Simulation summary

formula & space group & case & theory & remark & anisotropic ¹⁸³W hyperfine coupling constant b (A∥ = a + 2b) [MHz] \\
\hline
orthorhombic HfO₂ & Pca2₁, no. 29 & W replacing Hf, charge +1, spin 1/2, about C1 symmetry, nucleus: W with 7 O at 1.93 to 2.20 Å, part of the defect and with the most spin & DD-PBE0 on HSE06 geometries & transition-metal guests' couplings missed their lab check; the electron may be partly the host's own; the orbital term is left out, and may be large; the isotropic part lacks core polarization & -33.8 \\